Hf2TiWC4 (C2/m); r²SCAN; electronic density of states near the Fermi level (within about 0.2 eV): 0.292 states/eV per atom